When CdHgZn2S4 (space group P3m1) is calculated with r2SCAN+D3(BJ), the calculated lowest direct band-gap energy E_dir is 1.099 eV.

When Cs2SnGeCl6 (space group Pm) is calculated with AM05 (remark: doubtful), the direction-averaged hole mass mh (harmonic mean) is 1.341 m0.

We ran DFT-PBE on CoAuNi2Ge4 (space group Pm) and found that its volume is 14.9 Å^3/atom.

We ran DFT-PBE on MnWSi2 (space group Amm2) (remark: doubtful: it includes the strain energy of another functional's geometry) and found that its ΔEf is -0.07 eV atom⁻¹.